We ran RPBE//r²SCAN+rVV10 on the reaction H* + H* → H2(g) (recombinative desorption) at neighbouring atoms of two dimers in one row (Si-H and Si-H) on otherwise clean silicon (001)-2×1 surface with one gallium atom just beneath the site (surface cell area 2.36 nm²) (remark: not checked against measurements; a bare dimer is flat rather than buckled in some state) and found that its ΔE_rxn (adsorbed products, before desorption) is 1.86 eV.

We ran RPBE//r²SCAN+rVV10 on the reaction HexSH → SH* + C6H13* (HexSH = hexanethiol) on bare TiN(100) (1.16 nm² cell) (remark: not checked against measurements) and found that its reaction energy before product desorption, relative to the separated reactants is -0.04 eV.

We ran r²SCAN+rVV10//rev-vdW-DF2 on SiI3N(C(CH3)(NCH3))(CH3)* → Me-amd* + SiI3* on Si-terminated IrSi(011) (b < a < c) (Me-amd: N,N'-dimethylacetamidinate) (remark: not checked against measurements; a lower, chelated state may have been missed) and found that its reaction energy relative to isolated adsorbed species, without coadsorbate interactions is -2.19 eV.

We ran rev-vdW-DF2 on SiOH* dissociation to OH* + Si* at the Si-terminated Mo3Si(110) surface (remark: not checked against measurements) and found that its reaction energy relative to isolated adsorbed species, without coadsorbate interactions is 0.01 eV.

When the reaction SiClF2* → SiClF* + F* on Ni/Si-terminated NiSi(111) is calculated with optB88-vdW//rev-vdW-DF2 (remark: not checked against measurements), the reaction energy relative to isolated adsorbed species, without coadsorbate interactions is -0.32 eV.

When the reaction C (second layer) + Si (top layer) → C (top layer) + Si (second layer) (direct exchange between the top two layers; the two bonded atoms swap places directly, with no adatom or vacancy to help) on Cl-terminated Si(001)-(2×1) under −3.0% in-plane strain (surface cell area 2.22 nm²) is calculated with rev-vdW-DF2//r²SCAN+rVV10 (remark: not checked against measurements), the E_rxn is 1.41 eV.

We ran optB88-vdW//rev-vdW-DF2 on the reaction Ru(Cp)* → Ru* + (Cp)* on Ru/Si-terminated CsCl-type RuSi(110) (remark: this method puts whole depositions too far uphill) and found that its reaction energy relative to isolated adsorbed species, without coadsorbate interactions is 1.63 eV.

We ran rev-vdW-DF2//r²SCAN+rVV10 on the reaction Ru(PhEt)(Et-chd) → Ru(PhEt)* + Et-chd (Ru(PhEt)(Et-chd) = (1-ethyl-1,4-cyclohexadiene)(ethylbenzene)ruthenium) at a full inhibitor layer of acetic acid (bound by AcOH + NH2* → C2H3O2* + NH3; 4.3 per nm²) on amorphous Si3N4 with 4.3 NH2 and 4.3 NH per nm² (1.16 nm² cell) (remark: not checked against measurements; a spectator ligand has slipped on or left its metal; its edge-sharing tetrahedra may be unusually reactive; one patch of a glass that a learned potential made; the separated products may be too high; the slab has a lower form) and found that its reaction energy from the separated reactants to the separated products is 2.32 eV.

We ran r²SCAN+rVV10 on the reaction SiH3CH3(g) → SiH2CH3* + H* (dissociative adsorption) at facing atoms of two dimer rows (bare Si and bare Si) on clean Si(001) 2×1 (surface cell area 2.36 nm²) (remark: not checked against measurements; a state with two lone dangling bonds may have a lower, spin-polarized form) and found that its ΔE_rxn from the separated reactants to the product is -2.14 eV.

When the reaction OctSH → C8H17S* + H* (by S-H scission; OctSH = 1-octanethiol) on bare Cu(111) (1.48 nm² cell) is calculated with r²SCAN+rVV10 (remark: not checked against measurements), the reaction energy with the products still adsorbed and the surface annealed, referenced to the separated reactants is -2.40 eV.

We ran optB88-vdW//rev-vdW-DF2 on the surface reaction CH3CHC(CH)CHCHCH_ads → CHCHCHCCH_ads + CH3CH_ads on CoSi2(111), Si termination (remark: not checked against measurements) and found that its reaction energy relative to isolated adsorbed species, without coadsorbate interactions is 0.04 eV.

When the reaction [CH3S]* + HfCp(NMe2)3 → NMe2* + [CH3S]Hf(C5H5)(NMe2)2 (HfCp(NMe2)3 = (cyclopentadienyl)tris(dimethylamido)hafnium) at a full inhibitor layer of methanethiol (bound by MeSH → CH3S* + ½ H2; 6.3 per nm²), less one molecule per cell, on bare Ru(0001) (1.57 nm² cell) is calculated with rev-vdW-DF2//r²SCAN+rVV10 (remark: not checked against measurements), the reaction energy before product desorption, relative to the separated reactants is 1.75 eV.

When the reaction O-H* + PH2(tBu) → O-PH2* + isobutane (PH2(tBu) = (tert-butyl)phosphine) on amorphous SiO2 with 4.1×10¹⁴ OH/cm² (1.45 nm² surface unit cell) is calculated with HSE06-D3(BJ)//r²SCAN+rVV10 (remark: not checked against measurements; one patch of a glass that a learned potential made; the slab has a lower form), the reaction energy from the separated reactants to the separated products is -0.45 eV.

We ran optB88-vdW//rev-vdW-DF2 on CHCCCH2CHCO(ads) → CHCCCH2CHC(ads) + O(ads) on the Rh(211) surface (remark: not checked against measurements) and found that its reaction energy relative to isolated adsorbed species, without coadsorbate interactions is -0.37 eV.

When the reaction O-H* + MoO2Cl2 → O-MoO2Cl* + HCl at a full inhibitor layer of aniline (bound by aniline + OH* → C6H6N* + H2O; 2.7 per nm²), less one molecule per cell, on a-MoO3 with 4.1 OH/nm² (Mo native oxide model) (1.46 nm² surface unit cell) is calculated with HSE06-D3(BJ)//r²SCAN+rVV10 (remark: not checked against measurements; one patch of a glass that a learned potential made), the reaction energy from the separated reactants to the separated products is -0.20 eV.

We ran optB88-vdW//rev-vdW-DF2 on the surface reaction CH2NCH2_ads → CH2N_ads + CH2_ads on NiSi2(111), Si termination (remark: not checked against measurements) and found that its reaction energy relative to isolated adsorbed species, without coadsorbate interactions is 0.34 eV.